{"formula": "TbTaO₄ (terbium tantalate)", "sg": "C2/c", "xc": "r²SCAN (on a learned potential's structures, which DFT didn't relax again where its forces were small, with any size correction from that potential's own relaxations)", "diffusion barrier of interstitial copper along the most favourable path [eV]": 0.78}
{"formula": "CdCN₂ (cadmium cyanamide)", "sg": "R3̄m", "xc": "r²SCAN (on a learned potential's structures, which DFT didn't relax again where its forces were small, with any size correction from that potential's own relaxations)", "remark": "here with no correction for the supercell's size", "diffusion barrier of interstitial copper along the most favourable path [eV]": 0.545}